Within DFT (PBEsol), Ti4AuAsN2 (P-6m2) is found to have a bulk resistivity at room temperature of 39 uOhm cm.
Within HSE06 hybrid DFT, Sc4PAs3 (Cmmm) (+1.5% uniaxial strain along [010]) is found to have a theoretical bandgap energy of 0.0 eV.
Within MACE-MPA-0 (machine-learned potential), BeZnTe2 (R3m) (-1.2% biaxial strain in the (0001) plane) is found to have a ΔE vs. the undeformed cell of 2.896 meV atom⁻¹ and an average in-plane stress (tensile positive) of -1.493 GPa.
Within r2SCAN+rVV10, Ag4Te4Ti (I-42m, tetragonal) (ε_biax = -4.5% in the (110) plane, all other strains zero) is found to have a ΔE vs. the undeformed cell of 43.45 meV atom⁻¹ and an average in-plane stress (tensile positive) of -6.051 GPa.